Computed values

When Mo (molybdenum) (#229) (under [210] uniaxial tensile stress) is calculated with DFT-r2SCAN, the energy relative to the unstrained structure at 1% tensile strain is 1.6 meV/atom, the energy relative to the unstrained structure at 2.5% tensile strain is 9.7 meV/atom, the energy relative to the unstrained structure at 5% tensile strain is 37.5 meV/atom, the energy relative to the unstrained structure at 7.5% tensile strain is 80.3 meV/atom, the energy relative to the unstrained structure at 10% tensile strain is 134.7 meV/atom and the energy relative to the unstrained structure at 12.5% tensile strain is 195.4 meV/atom.